Simulation summary

Sn2ZrPbO6 [P4mm], at 5 GPa by r²SCAN (remark: doubtful) -> harmonic average of the effective mass of holes over crystal directions 0.739 m0
Y2HfO5 [Cmcm], +1.2% biaxial strain in the (001) plane by r²SCAN -> harmonic average of the effective mass of holes over crystal directions 1.709 m0, total energy per atom referenced to zero strain 4.034 meV atom⁻¹, average in-plane normal stress (+ tensile, − compressive) 3.656 GPa
ZnAc2O4 [#139], -0.5% biaxial strain in the (001) plane by r²SCAN -> harmonic average of the effective mass of holes over crystal directions 0.699 m0, total energy per atom referenced to zero strain 0.676 meV atom⁻¹, average in-plane normal stress (+ tensile, − compressive) -1.312 GPa
BaLa2PdO5 [#127] by AM05 (remark: doubtful) -> harmonic average of the effective mass of holes over crystal directions 3.575 m0
RbZn2Br5 [C2] by r²SCAN (remark: doubtful) -> harmonic average of the effective mass of holes over crystal directions 1.430 m0